Simulation summary

Formula  Symmetry  Case  Functional  Remark  Result
MeNH2 adsorbed on Si0.5Ge0.5(100)-(2×1), with one H on each dimer atom  -  coverage 0.82 per nm², intact  HSE06-D3//r2SCAN+rVV10  not checked against measurements; one random arrangement of the alloy  electronic adsorption energy ΔE_ads, exothermic negative -0.33 eV
beta-Ga2O3  C2/m, monoclinic  substitutional Zn on the Ga site, charge +1, spin 1, on the Ga site with 4 O at a mean 1.84 Å, about Cs symmetry  DFT-HSE06  -  total gallium spin population -0.04 electrons; total oxygen spin population 2.04 electrons; total zinc spin population 0.01 electrons
B-Nb2O5  C2/c, monoclinic  substitutional Ta on the Nb site, in the growth that favours it most, with chemical potentials relative to the elements of -2.84 eV for Ta and -2.13 eV for Nb  r2SCAN with HSE06 band edges  not checked against measurements  formation energy (charge 0, Fermi level at VBM) 0.01 eV; formation energy (E_F = E_g/2) 0.01 eV
Ge-doped monoclinic ZrO2 (P21/c) with 6.25% of cation sites substituted  -  clamped to the polar phase's (111) plane at -2% biaxial strain, in its own lowest orientation, one quasi-random Zr30Ge2O64 cell  r2SCAN+rVV10  the monoclinic phase is strongly distorted  average Born effective charge of Ge 4.37 e; average Born effective charge of Zr 5.31 e; average Born effective charge of O -2.62 e
MeOH adsorbed on Mo(110), with half a layer of O in threefold hollows (2×1)  -  coverage 0.89 per nm², intact  vdW-DF2  not checked against measurements  electronic adsorption energy ΔE_ads, exothermic negative -0.69 eV
clean C54-TiSi2(001) with adsorbed SnCl4  -  coverage 0.64 per nm², intact  rev-vdW-DF2  not checked against measurements; partly dissociated, with a bond stretched by over 18%; the thin slab distorts; the surface is metastable, as it has a lower form; at best metastable, as a reacted form is lower in r2SCAN+rVV10  electronic adsorption energy ΔE_ads, exothermic negative -5.00 eV
initially bare Al(111), after adsorbing 10.9 Br per nm²  -  removal of one surface atom as AlBr3(g), 0.83 nm² cell  r2SCAN+rVV10  not checked against measurements; a rebuilt layer, which a real surface needn't reach; an upper bound  minimum removal energy over the sites sampled, any ligands coming from the surface 0.92 eV
gas-phase reaction SnMe2(OMe)2 → SnMe(OMe)2 + Me  -  -  PBE0-D3(BJ)  -  initial-state Sn-C bond length for the ligand that is lost 2.125 Å; Σ(Wiberg-Mayer bond orders) to the leaving ligand 0.87; relaxed force constant of the cleaved bond, before cleavage 224 N/m; q_Bader(leaving ligand) in the reactant -0.33 e; unrelaxed electronic dissociation energy 327 kJ mol⁻¹
α-Al2O3  -  pair made of substitutional F on the O site and an interstitial H atom, charge -1, spin 1/2, about C1 symmetry, nucleus: Al with 1 H at 1.58 Å and 5 O at 1.88 to 2.15 Å, 3.6 Å from the atom with the most spin  PBEsol on HSE06 geometries  this charge is never the stable one; the isotropic part lacks core polarization  ²⁷Al Fermi contact coupling A_iso 266 MHz; axial hyperfine coupling constant b of ²⁷Al with A∥ = a + 2b 8.89 MHz
adsorbate-free Cu (111) facet  -  surface Cu atom (bonded to 9 Cu, and to Cl of the adsorbate; level with the adsorbate-free surface's top heavy atom; one of 6 alike) beside reacted Cl2 (split into 2 × Cl (on Cu)), coverage 1.14 per nm²  r2SCAN+rVV10  other products may be lower  minimum Cu–Cu bond length 2.47 Å; maximum bond distance r_max(Cu–Cu) 2.58 Å; copper–chlorine bond distance to the adsorbate 2.37 Å
Σ17 STGB with boundary plane (530) and tilt axis [001] in cubic rock-salt MgO  -  -  DFT-r2SCAN  a lower structure may exist  r_min(Mg–Mg) 2.87 Å; Mg-O distance of closest approach 1.97 Å; r_min(O–O) 2.88 Å
GaN  -  interstitial F atom, charge 0, spin 1/2, about Cs symmetry, nucleus: Ga with 4 N at 1.96 to 1.97 Å, 2.63 Å from the atom with the most spin  DFT-HSE06  this charge is never the stable one  ⁶⁹Ga quadrupolar coupling constant C_Q 4.28 MHz; η_EFG 0.80; integrated spin magnetization in the atom's Voronoi volume -0.001 electrons; atomic s spin population ρ_s (PAW sphere) -0.002 electrons; N_p↑ − N_p↓ in the atom's PAW sphere -0.005 electrons; d-projected spin magnetization within the atom's PAW sphere 0.003 electrons